Calculated properties

Crystal  Space group  Case  Theory  Remark  Result
ScIrGa2  P21/m  (001) surface, 9.6 Å film  HSE06 hybrid DFT  -  computed band gap 0.00 eV
ScZrCoGe$_{2}$  C2/m, no. 12  neutral interstitial Zr, relative to the pure elements, supercell of 30 atoms  r2SCAN meta-GGA  -  formation energy 4.19 eV
Fe2CoNi3  Cmmm  (100) surface, 5.2 Å film  r²SCAN+rVV10  doubtful  density of states within about 0.2 eV of the Fermi level 0.753 states/eV per atom; spin polarisation near the Fermi level -73.51 %
Al4Ti2C5  R-3m  neutral C vacancy (next to 3 Al and 3 Ti), 33-atom cell, from the pure elements  SevenNet-l3i5 (machine-learned potential)  -  formation energy 0.35 eV
LiAuS2  C2/m  (110) surface, 12.6 Å film  DFT (PBEsol)  -  surface energy 0.71 J/m2
Ag$_{3}$AuIn$_{8}$  P422, no. 89  -  DFT (PBEsol)  -  density 9.166 g/cm³; mean distance to the nearest neighbour 2.899 Å; mean distance from Ag to its 10 nearest neighbours 2.914 Å; mean distance from Au to its 10 nearest neighbours 2.909 Å
Sr3Pt4Al4  I-42m  Zn substituting for Al, 1 in 12  r2SCAN meta-GGA  -  density of states within about 0.4 eV of the Fermi level 0.421 states/eV per atom
PbSnBeSe$_{3}$  P2$_{1}$/m, no. 11  -  DFT (PBEsol)  -  volume 25.9 Å³/atom
Ti$_{5}$Cu$_{2}$Al$_{3}$  P$\bar{1}$, no. 2  neutral Cu-site vacancy, calculated in a cell of 30 atoms  rev-vdW-DF2  -  density of states within about 0.4 eV of the Fermi level 0.971 states/eV per atom
Ag$_{5}$CuAu  P2/m, no. 10  -  r2SCAN meta-GGA  -  density of states within about 0.4 eV of the Fermi level 0.255 states/eV per atom; energy of mixing from Ag5Cu2 and Ag5Au2 in the R-3m structure -21.44 meV/atom
CuGa$_{4}$AlO$_{8}$  F$\bar{4}$3m, no. 216  neutral O-site vacancy (next to 1 Al and 3 Ga), calculated in a cell of 28 atoms  r²SCAN+D4  -  density of states within about 0.4 eV of the Fermi level 0.187 states/eV per atom
Hg2SiS4  I-4  Bi substituting for Hg (site 2 of 2), 1 in 10  PET-OMAD-S (machine-learned potential)  -  substitution energy 0.40 eV